At the HSEsol level, LaMg3 [Pm-3m] (remark: without LO-TO splitting) shows a highest phonon wavenumber at q = 0 (without LO–TO splitting) of 199 cm⁻¹. According to B3LYP, LiBC4As4 [P-43m] has a B_0 of 10 GPa.